Computed values

Calculations on the reaction Al(acac)Cl2* → AlCl2* + acac* on Al-terminated θ-CuAl2(001) (acac: acetylacetonate) with harmonic transition-state theory on optB88-vdW//rev-vdW-DF2 (remark: the same calculation in rev-vdW-DF2 missed its lab check on barriers; an adsorbate has partly split; DFT didn't follow the whole path) yield a log10 of the forward rate constant in s⁻¹ (200 °C) of 2.1, a log10 of the forward rate constant in s⁻¹ (300 °C) of 4.1 and a log10 of the forward rate constant in s⁻¹ (400 °C) of 5.5. Calculations on H_i at the 30° Si-core Shockley partial in the basal plane of silicon carbide (SiC) [P6$_{3}$mc, #186] (4H polytype, Burgers vector 1/3⟨1-100⟩, line along ⟨11-20⟩, glide plane (0001), core structure: glide set, with its core atoms paired along the line, one defect per 12.3 Å of line) with dielectric-dependent r2SCAN hybrid on r2SCAN geometries (remark: the same calculation in r2SCAN missed its lab check in Si) yield a binding energy to the dislocation (positive if they attract, charge +1) of 1.56 eV. With rev-vdW-DF2, we obtain for CH$_{2}$NH$_{2}$* → CHNH$_{2}$* + H* on Si-terminated TiSi(210) (b < c < a) (remark: this method missed its lab check) an activation barrier from the adsorbed reactant of 0.80 eV. Calculations on magnesium oxide (MgO) [Fm$\bar{3}$m, #225] (under [100] uniaxial tensile stress) with GGA-PBEsol yield a true tensile stress (at 1% tensile strain) of 2.40 GPa, a true tensile stress (at 2.5% tensile strain) of 5.47 GPa, a true tensile stress (at 5% tensile strain) of 9.41 GPa, a true tensile stress (at 7.5% tensile strain) of 12.2 GPa and a true tensile stress (at 10% tensile strain) of 14.0 GPa. Calculations on an O atom (bonded to 2 In and 1 Zn; 2.47 Å from the defect) at interstitial H (charge -1; as H on metal; nearest metals Zn at 1.7 Å, In at 1.8 Å, Zn at 3.0 Å, In at 3.2 Å and In at 3.3 Å) in indium zinc oxide (amorphous, 2 In per 1 Zn) with r²SCAN (remark: not checked against measurements; a learned potential made the glass; usually not the lowest form at this charge; without the cell's charged background, about 0.2 eV higher per unit of positive charge; with the core hole its sign may differ) yield an initial-state O 1s binding-energy shift (relative to its element's mean in the defect-free film) of -0.40 eV and an initial-state O 1s binding-energy shift (relative to the same atom without the defect) of -0.05 eV. Calculations on polar o-Hf$_{0.5}$Zr$_{0.5}$O$_{2}$ with 12.5% of the cations replaced by Ga and 3.12% of the O sites left vacant as compensation ((111)-oriented film, ε = 0% (biaxial), one Hf$_{14}$Zr$_{14}$Ga$_{4}$O$_{62}$ special quasirandom structure, monodomain, x1 along the long cell axis, x3 along P referenced to fluorite) with r²SCAN (remark: not checked against measurements; the polar phase is strongly distorted) yield a piezoelectric constant d33,f of a clamped film (along its normal) of -3.00 pm/V. With GGA-PBEsol, we obtain for O atoms randomly occupying interstitial sites in zirconium trialuminide (Al$_{3}$Zr) [I4/mmm, #139] (Strukturbericht D023, 12.0 defects/100 lattice sites) a density of states at the Fermi level of 0.33 states/(eV atom). With PBE0-D3(BJ)//ωB97X-D3(BJ), we obtain for gaseous WH2Cl3⁻ (triplet, anion of: trichlorodihydridotungsten) (remark: the singlet is spin-contaminated, so the true gap is probably about twice this) an electronic energy of the singlet relative to the triplet of 0.31 eV. Calculations on gaseous InH2(SiMe3) (name: dihydrido(trimethylsilyl)indium) with ωB97X-D3(BJ) yield a zero-point energy of 3.359 eV. With r²SCAN, we obtain for wurtzite AlN with B on 16.7% of the cation sites ((0001) film at -1% biaxial strain, one quasi-random Al40B8N48 cell, single domain) (remark: the same calculation in r2SCAN+rVV10 missed its lab check; functionals disagree widely) a piezoelectric constant d33,f of a clamped film (along its normal) of 1.45 pm/V. With DD-PBE0 on HSE06 geometries, we obtain for the copper-vacancy pair ($\mathrm{Cu_{Zn}}$–$\mathrm{V_{Zn}}$) in wurtzite zinc oxide (charge +1, spin 2, about C1 symmetry, nucleus: O with 3 Zn at 2.01 Å, 5.11 Å from the atom with the most spin) (remark: the ground state is unsure; sensitive to the k-mesh) an isotropic ¹⁷O hyperfine coupling a of -13.1 MHz, an axial ¹⁷O hyperfine coupling b (A∥ = a + 2b) of -31.1 MHz, a quadrupole coupling eQVzz/h of ¹⁷O of -13.0 MHz and a net spin on the atom (in its Voronoi cell) of 0.839 electrons. With r2SCAN-D4//ωB97X-D3(BJ), we obtain for the gas-phase dissociative ionization e⁻ + CuCp(NH3) → Cu(NH3)⁺ + Cp + 2 e⁻ (remark: not checked against measurements) a thermochemical threshold energy at 0 K of 9.24 eV. With ωB97M-V/SMD//B3LYP-D4 with no outer waters, we obtain for aqueous-phase [Fe(C$_{2}$O$_{4}$)(H$_{2}$O)$_{4}$] (octahedral, quintet, ligand bound by 2 carboxyl O; ligand, in any protonation state: oxalate) a HOMO energy of -8.383 eV, a LUMO energy (may be a diffuse state) of 0.501 eV, a continuum solvation energy of -378.6 kJ/mol and a dipole moment of 29.46 D. Calculations on three-coordinated Si defect (2 × Si, 1 × O neighbors) near the interface of Si(001) with a SiO$_{2}$/HfO$_{2}$ stack, SiO$_{2}$ next to the Si (0.6 Å into the Si from interface 1, the upper (001) face of Si against SiO2, total charge 0, reaction: Si• + H2 → Si-H + H) with HSE06 + transition-state theory with a kT/h prefactor (remark: one path at one site in one model; the released atom ends up bonded, not free; this method missed its lab check) yield a log10 of the zero-point-corrected forward rate per second (at 125 °C) of -0.9, a log10 of the zero-point-corrected forward rate per second (at 400 °C) of 5.0, a log10 of the zero-point-corrected reverse rate per second (at 125 °C) of 5.5 and a log10 of the zero-point-corrected reverse rate per second (at 400 °C) of 8.8. With r²SCAN, we obtain for an O atom (bonded to 3 In and 1 Ga; 3.48 Å from the defect) at an O vacancy holding two H (charge +2; as one H on metal and a hydroxyl; the missing O was bonded to 1 In and 2 Ga; nearest metals Ga at 1.7 Å, Ga at 2.2 Å, In at 2.4 Å, In at 3.2 Å and Ga at 3.4 Å) in amorphous In-Ga oxide (In:Ga = 3:1) (remark: such values missed their lab check; a learned potential made the glass; includes a lasting rearrangement of the glass) a quadrupole coupling C_Q of ¹⁷O of 1.99 MHz and a field-gradient asymmetry η of 0.48. Calculations on the ruthenium interstitial in arsenic selenide (As$_{2}$Se$_{3}$) [C2/m, #12] (optimal growth conditions for doping, Ru at -1.42 eV on a chemical-potential scale where the pure element is 0) with r2SCAN+rVV10 with HSE06 band edges (remark: a lower state may be missing; the guest may have taken a host atom's site; not checked against measurements) yield a formation energy with Fermi level at valence band top (charge +3) of 1.07 eV. With rev-vdW-DF2//r2SCAN+rVV10, we obtain for AlMe2Cl adsorbed on bare anatase TiO2(001) (non-dissociative adsorption, θ = 0.78 nm⁻²) (remark: not checked against measurements; the real surface's reconstruction is left out; counts from the monomer, though the vapour can be largely dimers; at best metastable, as a reacted form is lower in r2SCAN+rVV10) an adsorption energy (negative if bound) of -2.54 eV. Calculations on the reaction TiF4* + Al* → TiF3* + AlF* on Al-terminated γ-TiAl(110) with harmonic transition-state theory on optB88-vdW//rev-vdW-DF2 (remark: the same calculation in rev-vdW-DF2 missed its lab check on barriers; the saddle is only one stage's, and another may be higher; DFT didn't follow the whole path) yield a log10 of the forward rate constant in s⁻¹ (200 °C, per site at unit coverages) of 8.4, a log10 of the forward rate constant in s⁻¹ (300 °C, per site at unit coverages) of 9.2, a log10 of the forward rate constant in s⁻¹ (400 °C, per site at unit coverages) of 9.7 and a log10 of the backward rate constant in s⁻¹ (300 °C, per site at unit coverages) of 8.8. Calculations on the reaction H* + H* → H2(g) (recombinative desorption) at neighbouring atoms of two dimers in one row (Si-H and Si-H) on otherwise bare Si(001)-(2×1) strained −3.0% in plane (cell cross-section 2.22 nm² parallel to the surface) with RPBE//r2SCAN+rVV10 (remark: r2SCAN+rVV10 missed its lab check on barriers; a state with two lone dangling bonds may have a lower, spin-polarized form) yield an activation barrier of 1.66 eV and a reverse barrier (from the adsorbed products) of 0.44 eV. Calculations on a C atom (bonded to 2 H, C and Ga; one of 3 alike) of intact adsorbed GaEt3 on a-InGaZnO$_{4}$ with OH coverage of 6.9 nm⁻² (adsorbed at an areal density of 0.86/nm²) with r2SCAN+rVV10 (remark: one small patch, and a learned potential made the glass; the surface is metastable, as it has a lower form) yield a shortest bond length C-H of 1.09 Å, a longest bond length C-H of 1.10 Å, a bond length C-C of 1.53 Å, a bond length C-Ga of 1.99 Å and a height above the adsorbate-free surface's top heavy atom of 1.6 Å. Calculations on the removal of NH$_{3}$ from gaseous NbF$_{5}$(NH$_{3}$) to leave NbF$_{5}$ with B2GP-PLYP-D3(BJ)//ωB97X-D3(BJ) (remark: not checked against measurements) yield a bond dissociation energy at 0 K of 1.22 eV. Calculations on Al substituting for W at the coincidence interface of tetragonal WSi2(110) with Ti-terminated TiN(111) (one solute atom per 0.71 nm², matched at 4:9 surface cells, rotated by 0.2°, TiN strained by 1.2% and 0.4%) with r²SCAN (remark: not checked against measurements; an idealized interface, with no sites tried inside the TiN; the conductor would break within itself first) yield a free-surface segregation energy from a substitutional site in bulk WSi2 (negative if bound) (solute on the TiN fracture surface) of -2.52 eV. With RPBE ΔSCF on r2SCAN+rVV10 geometries, we obtain for a Mo atom (in C5MoO5; bonded to 5 C, and to 3 Al of the surface) of the adsorbed product of the step Mo(CO)6 → Mo(CO)5* + CO* on clean Al(111) (adsorbed at an areal density of 0.91/nm²) (remark: its lab check passed, but had no case like this; its calibration, in a metal, may not carry over; the product may have lower forms; less sure for a transition metal in a compound) a core-level Mo 3d5/2 binding energy (from the Fermi level, calibrated to one measured line) of 228.40 eV. With r²SCAN, we obtain for the oxygen-hydrogen pair ($\mathrm{O_{As}}$–$\mathrm{H_{i}}$) in ZB gallium arsenide (charge 0, atom: Ga with 1 O at 1.99 Å and 3 As at 2.44 to 2.52 Å, 2.0 Å from the defect) a Bader charge of Ga (ground state) of 0.92 e and a change in the Bader charge of Ga (from the perfect crystal) of 0.25 e.